HCN(ads) → CH(ads) + N(ads) on Ti5Si3(0001) with mixed Si/Ti termination by harmonic transition-state theory on rev-vdW-DF2 (remark: this method missed its lab check on barriers; the program warned about an electronic state; an adsorbed atom has sunk below the surface) => log10 k_b (s⁻¹ per site, unit coverages) at 300 °C -20.7
SiI2OCH(CH2N(CH3)2)(CH3)* → SiIOCH(CH2N(CH3)2)(CH3)* + I* over NiSi(010), Ni/Si termination, axes b < a < c by harmonic transition-state theory on r2SCAN+rVV10//rev-vdW-DF2 (remark: the same calculation in rev-vdW-DF2 missed its lab check on barriers; the surface itself rearranges; a lower minimum than the products' lies just after the saddle) => log10 k_b (s⁻¹ per site, unit coverages) at 300 °C 5.1
reaction Ru(C6H6)(chd)* + O* → Ru(cyclo[CH2CHCHCHCHCH])(C6H6)* + OH* on Ru(10-11), chd: 1,3-cyclohexadiene by harmonic transition-state theory on r2SCAN+rVV10//rev-vdW-DF2 (remark: the same calculation in rev-vdW-DF2 missed its lab check on barriers; an adsorbate's ring lies on the surface, and has nearly left its metal) => log10 k_b (s⁻¹ per site, unit coverages) at 300 °C -34.7
elementary step AlH(CH3)2* ⟶ AlH(CH3)* + CH3* on RuAl(100) (Al termination) precovered with 1.9 PF3/nm², surface cell area 1.07 nm² by harmonic transition-state theory on RPBE//rev-vdW-DF2 => log10 k_b (s⁻¹ per site, unit coverages) at 300 °C 7.8, log10 of the probability of reaction per impinging gas molecule at 300 °C, provided the layer does not block it -1.4
the reaction Si2H6* + Cl* → SiH3SiH2* + HCl* on Si-terminated Mo3Si(110) precovered with 8.9 Cl per nm², 1.35 nm² cell by harmonic transition-state theory on rev-vdW-DF2 (remark: this method missed its lab check on clean surfaces' barriers; the layer rearranges into a higher form than its reference, and a lower one may exist; the barrier may be too high, as the path starts above the reactants' lowest state; the surface itself rearranges) => log10 k_b (s⁻¹ per site, unit coverages) at 300 °C 1.1
elementary step Mo(cyclo[C(CH2CH2)CHCHCHCH])(ads) → Mo(ads) + cyclo[C(CH2CH2)CHCHCHCH](ads) on the Mo(110) surface by harmonic transition-state theory on RPBE//rev-vdW-DF2 (remark: the barrier may be far too high, as the path may not begin at the reactant's lowest pose) => log10 k_b (s⁻¹ per site, unit coverages) at 300 °C 6.0
Si3H8* → SiH3SiH2SiH2* + H* on CoSi2(111), Si-terminated, 6.3 CH2CHCH2 nm⁻² precoverage, surface cell area 1.12 nm² by harmonic transition-state theory on RPBE//rev-vdW-DF2 (remark: the surface itself rearranges; the layer rearranges into a higher form than its reference, and a lower one may exist; an adsorbed state may be short-lived; the barrier may be too high, as the path starts above the reactants' lowest state; the search may have missed a lower arrangement of the layer; a lower path may have been missed; only an estimate, as no saddle converged) => log10 k_b (s⁻¹ per site, unit coverages) at 300 °C 13.1
reaction SiH3CH3* → SiH2CH3* + H* on Si-terminated MnP-type RhSi(011) (axes b < a < c) precovered with 20.2 Rh per nm², surface cell area 1.58 nm² by harmonic transition-state theory on r2SCAN+rVV10//rev-vdW-DF2 (remark: the same calculation in rev-vdW-DF2 missed its lab check on clean surfaces' barriers; the saddle has no imaginary mode on a rigid slab; the saddle is mainly another motion than the bond's breaking; further bonds break past the saddle) => log10 k_b (s⁻¹ per site, unit coverages) at 300 °C -7.6, log10 of the reactive sticking coefficient at 300 °C 0.0